With r2SCAN meta-GGA, we obtain for Sc4In3N7 [R-3m] (R-3m order with 43% unlike pairs) (remark: doubtful: it includes the strain energy of another functional's geometry) an energy per atom referenced to the R-3m-ordered phase with 14% unlike pairs of 15.98 meV atom⁻¹.